compound & symmetry & functional & mean electron mass [electron masses] \\
\hline
Cs3Ce2NpTe6 & C2/m, No. 12 & r2SCAN+rVV10 & 27.00 \\
RaSrPo2 & R-3m, No. 166 & r2SCAN+rVV10 & 0.37 \\
ordered FeAs0.5P1.5 & Pm, No. 6 & r2SCAN & 1.30 \\
Li4RaB2N4 & C2/c & r2SCAN & 0.53 \\
PaUO5 & C2/c, No. 15 & r2SCAN & 1.80 \\
Sr2C3 & Fdd2 & r2SCAN & 1.40 \\
post-perovskite calcium stannate & - & r2SCAN & 0.36 \\
K2Na2Gd4Nb2O13 & C2/c, No. 15 & r2SCAN & 24.00 \\